r²SCAN+rVV10 run on 4H-SiC(000-1) surface with every top C atom bearing one H, once 6.1 HF/nm² have been adsorbed, reaction HF(g) → HF(surface, split or whole), surface area of 0.98 nm² per cell (remark: this method missed its lab check on metals; a rebuilt layer, which a real surface needn't reach; on the hexagonally stacked one of this polytype's two terraces) finished: cumulative average reaction energy up to this coverage, starting from zero = -1.31 eV, coverage-averaged reaction energy, 4.1 nm⁻² → this coverage = -1.45 eV